DFT results

When a surface O atom (bonded to Si, and to Si of the adsorbate; 0.3 Å below the adsorbate-free surface's top heavy atom) beside reacted Si(OEt)4 (split into C6H15O3Si (on O) and C2H5O (on Si)) on dehydrated a-SiO$_2$ (strained, exposed Si sites, 1.4 free OH nm⁻²) (coverage = 0.69/nm2) is calculated with PBEsol ΔSCF on r2SCAN+rVV10 geometries (remark: its lab check passed, but had no case like this; one small patch, and a learned potential made the glass; the surface is metastable, as it has a lower form; other products may be lower), the O 1s core-electron binding energy (CEBE) from the adsorbate-free substrate's vacuum level on a scale anchored to one measured line is 538.00 eV and the O 1s BE shift from the substrate signal is -0.18 eV.
We ran a mean-field microkinetic model on rev-vdW-DF2 (worse than guessing on published processes) on thermal Ru ALD on the Ru(10$\bar{1}$5) surface with Ru(PhEt)(1,3-CHD) precursor followed by NH$_3$ co-reactant (doses: 10 Pa for 2 s then 100 Pa for 10 s, with 5 s purges, PhEt: ethylbenzene, chd: 1,3-cyclohexadiene) (remark: this model missed its lab check; every site acts as a step edge in the model; the precursor already loosens a ligand as it lands; the model has no sink for the precursor's carbon, so any that stays limits growth; no growth of Ru, with solid C favoured; that may be false, as this functional puts deposition too far uphill) and found that its net growth per cycle (GPC) of Ru at 100 °C is 0.14 atoms/nm².
We ran rev-vdW-DF2 on CH$_3$C(CH)CH$_2$* + O* -> CH$_3$C(CH)CH* + OH* on W (110) (remark: this method missed its lab check) and found that its activation energy E$_a$ (reference: reactants adsorbed separately) is 1.28 eV.
When the reaction O-H* + HfCl4 → O-HfCl3* + HCl on amorphous Si$_2$N$_2$O surface terminated with 1.7 NH$_2$, 3.4 OH and 3.4 NH groups per nm² (at a gas pressure of 10 Pa, in a 1.18 nm² simulation cell) is calculated with transition-state theory on HSE06-D3(BJ)//r2SCAN+rVV10 (remark: r2SCAN+rVV10 missed its lab check on sticking probabilities; its edge-sharing tetrahedra may be unusually reactive; one patch of a glass that a learned potential made; the saddle may be that of another motion; the slab has a lower form), the log10 of the fraction of impinging molecules that react at 250 °C is 0.0.
We ran optB88-vdW//rev-vdW-DF2 on atomic Cl adsorbed on Ni/Si-terminated NiSi(111) precovered with 6.9 Cl per nm² (slab cell with a surface area of 1.16 nm²) (remark: the same calculation in rev-vdW-DF2 missed its lab check on clean surfaces; the layer rearranges into a higher form than its reference, and a lower one may exist) and found that its E$_{ads}$ (negative if bound) is -2.98 eV and its change in adsorption energy relative to the clean surface (positive = weaker binding) is 0.84 eV.
When Au on Si's site next to N on Si's site in diamond cubic Si in Fd-3m (charge -1, Cs symmetry, local vibrational mode: the highest of 2) is calculated with HSE06 at r2SCAN's lattice, the ω$_{harm}$ (64-site cell, 1 k-point) is 664 1/cm.
We ran B3LYP-D4/C-PCM on the aqueous cleavage of the Si-O bond of Si(OH)-O at a corner of the cube Si8O12, whose other corners bear H (a cluster model of SiO2) by water (3 further explicit waters, in pure water, associative path) (remark: this method missed its lab check) and found that its free energy difference at 25 °C between the two points that fix the ωB97M-V barrier (upper minus lower) is 97.5 kJ/mol.
When the gas-phase protolysis PtCl2(CO)2 + HN(CH3)2 → Pt(N(CH3)2)Cl(CO)2 + HCl is calculated with collision-limit rate theory on ωB97M-V//ωB97X-D3(BJ) (remark: this method missed its lab check on rates; no saddle was found, and the real rate may be far lower), the common logarithm of an upper bound on the high-pressure-limit reaction probability per collision at 100 °C is -12.7, the common logarithm of an upper bound on the high-pressure-limit reaction probability per collision at 200 °C is -10.3, the common logarithm of an upper bound on the high-pressure-limit reaction probability per collision at 300 °C is -8.8 and the common logarithm of an upper bound on the high-pressure-limit reaction probability per collision at 400 °C is -7.7.
We ran r2SCAN+rVV10 on the reaction SiH4(g) → SiH3* + H* (dissociative adsorption; SiH3 goes to the Ge atom and H to the Si atom) at two bonded surface atoms (bare Si and bare Ge) on Si(110) surface with its remaining dangling bonds terminated by H (in-plane supercell area 1.25 nm²) and found that its zero-point vibrational contribution to the activation energy out of the adsorbed precursor state is -0.01 eV, its zero-point vibrational contribution to the energy of the activated complex, relative to the separated reactants is 0.04 eV, its zero-point vibrational contribution to ΔE$_{ads}$ in the pre-reaction state is 0.04 eV and its ZPE correction to the reaction energy, separated reactants → product is 0.07 eV.
When the gas-phase reaction SiMe2(NMe2)2 + H2O → SiMe(NMe2)2(OH) + CH4 is calculated with CCSD(T)//PBE0-D3(BJ) (remark: not checked against measurements; the barrier from the reactants' complex may be much higher), the apparent enthalpy barrier of the single step at 298 K, relative to infinitely separated reactants is 192.9 kJ/mol.
When the reaction TiCl4 → TiCl3* + Cl* on amorphous HfO2 with 6.7 OH per nm² (1.19 nm² cell) is calculated with HSE06-D3(BJ)//r2SCAN+rVV10 (remark: not checked against measurements; one patch of a glass that a learned potential made; other bonds change too), the reaction energy from the separated reactants to the adsorbed products is -2.06 eV.
We ran B2GP-PLYP-D3(BJ)//ωB97X-D3(BJ) on gaseous Co(NMe2)2 (name: bis(dimethylamido)cobalt) (remark: not checked against measurements; a ground state's spin is unsure) and found that its adiabatic ionisation potential (AIP) is 6.39 eV.
We ran ωB97M-V//ωB97X-D3(BJ) on the gas-phase dissociation InMe2(SiMe3)⁻ → InMe(SiMe3)⁻ + CH3 (remark: not checked against measurements) and found that its energy change on dissociation at 0 K is 1.83 eV.
We ran optB88-vdW//rev-vdW-DF2 on BHOH* dissociation into BH* and OH* on Mo(321) (remark: the same calculation in rev-vdW-DF2 missed its lab check) and found that its activation barrier relative to the adsorbed reactant is 0.41 eV.
When the second intermediate in the aqueous cleavage of the Si-O bond of SiF3-OSiH3 (a cluster model of SiO2) by HF with H3PO4 (3 further explicit waters, etchant at 1 mol/L, its parts already together, associative path; at this point: adduct) is calculated with ωB97M-V/SMD//B3LYP-D4, the Wiberg index of the scissile Si–O bond to the leaving group is 0.53, the partial charge on the central Si from IAO population analysis is 1.98 e and the IAO charge on the leaving O is -0.98 e.
When the gas-phase dissociation SeH(vinyl)⁻ → SeH⁻ + C2H3 is calculated with ωB97M-V//ωB97X-D3(BJ) (remark: not checked against measurements; the ion is at best metastable), the energy change on dissociation at 0 K is 0.19 eV.
When interstitial rhodium ($\mathrm{Rh_{i}}$) in beta-trisilicon tetranitride (most stable geometry for each charge state) is calculated with DD-r2SCAN (remark: the supercell may bias an open shell's anisotropy; not checked against measurements), the lowest principal elastic dipole moment at charge +1 and E$_F$ = E$_v$ (positive sign: defect expands the lattice) is 3.9 eV, the intermediate principal component of the defect elastic dipole in charge state +1, Fermi energy at the valence-band maximum, positive for a defect that expands the host is 5.8 eV and the P$_1$ in the +1 charge state for E$_F$ = E$_v$ (elastic dipole principal values ordered P$_1$ ≥ P$_2$ ≥ P$_3$, positive for dilatation of the crystal) is 5.8 eV.
When an O atom (neighbours Ga at 1.88 Å (which has 5 O), In at 2.15 Å (5 O), In at 2.16 Å (5 O), In at 2.33 Å (7 O)) in amorphous In-Ga mixed oxide with a molar In-to-Ga ratio of 1:1 (defect-free, melt-quenched sample 1) is calculated with DFT (r2SCAN) (remark: not checked against measurements; a learned potential made the glass), the initial-state O 1s binding energy relative to the average for oxygen in the defect-free film is -0.07 eV.
We ran r2SCAN+rVV10 on the reaction Si-H* + MoO2Cl2 → Si-MoO2Cl* + HCl (ligand exchange on a hydrogen-ended surface) on 4H-SiC(0001), with one H on each top Si atom (0.98 nm² cell) (remark: on the hexagonally stacked one of this polytype's two terraces; the saddle covers only part of the step) and found that its zero-point vibrational contribution to the activation energy out of the adsorbed precursor state is -0.02 eV and its zero-point vibrational contribution to the energy of the activated complex, relative to the separated reactants is -0.02 eV.
We ran r2SCAN-D4/SMD//B3LYP-D4 on the aqueous reaction H2O2 + GeCl(OH)3 → HCl + Ge(OH)3(OOH) (undissociated molecules at 1 mol/L in pure water, no explicit solvent) (remark: checked against only a few measurements) and found that its ΔG at 25 °C is 45.9 kJ/mol.
When Sc$_7$P$_3$ in P6$_3$mc is calculated with r2SCAN+rVV10//rev-vdW-DF2 (remark: not checked against measurements; counts from a magnetic state of an element, which rev-vdW-DF2 finds nonmagnetic), the formation free energy at 200 °C with harmonic phonons, referenced to solid Sc and black phosphorus is -1.079 eV per atom, the formation free energy at 300 °C with harmonic phonons, referenced to solid Sc and black phosphorus is -1.077 eV per atom and the formation free energy at 400 °C with harmonic phonons, referenced to solid Sc and black phosphorus is -1.075 eV per atom.
When Si–O bond scission by aqueous HF in the presence of H$_3$O⁺ for the SiH$_3$–OSiH$_3$ cluster model of hydrogen silsesquioxane (HSQ) (explicit solvation by 3 extra waters, 1 molar etchant in preassociated form, associative channel) is calculated with ωB97M-V/SMD//B3LYP-D4 (remark: this method missed its lab check; in ωB97M-V/SMD it lies below a neighboring minimum, so is no barrier from that side), the Gibbs energy change at 25 °C on going from the separated reactants to transition state 1 (Si-F formation accompanied by 2 H transfers) is 55.0 kJ/mol and the ΔG of TS2 vs. separated reactants (H transfer, 25 °C) is 49.2 kJ/mol.
We ran HSE06 on r2SCAN geometries on a Zn atom (neighbours O at 1.98, 2.00, 2.01, 2.08 and 2.47 Å; H at 1.70 Å; nearest metal Zn at 2.89 Å; 1.7 Å from the defect) at interstitial H (charge 0; as H on metal; nearest metals Zn at 1.7 Å, In at 2.1 Å, In at 2.4 Å, In at 3.0 Å and In at 3.3 Å) in amorphous In-Zn oxide (In:Zn = 1:1) (remark: a learned potential made the glass; the structure isn't a minimum in HSE06; this form is never the stable one in HSE06) and found that its spin-up minus spin-down s-electron count in the atomic PAW sphere is -0.016 electrons, its p-projected spin density integrated over the atomic PAW sphere is -0.008 electrons and its local d spin magnetization in the PAW sphere is 0.094 electrons.
When the dissociation of adsorbed CHNH into adsorbed HCN and H on Si/Ti-terminated C54 TiSi$_2$(131) (a < b < c setting) is calculated with harmonic transition-state theory on rev-vdW-DF2 (remark: this method missed its lab check on barriers), the 200 °C forward rate constant, log10(k/s⁻¹) is 3.8, the 300 °C forward rate constant, log10(k/s⁻¹) is 5.5 and the 400 °C forward rate constant, log10(k/s⁻¹) is 6.6.